{"compound": "RuAl", "space_group": "Pm-3m", "system": "step along [1-11] on the (110) surface, unreconstructed, one layer high, from the vicinal (6 5 -1) surface with terraces 13.4 Å wide", "method": "PBEsol", "lowering of the step energy by relaxation (per period) [meV]": 196, "number of missing neighbours per period (within 3.09 Å, beyond the terraces')": 4, "step period [Å]": 5.16, "step height [Å]": 2.11}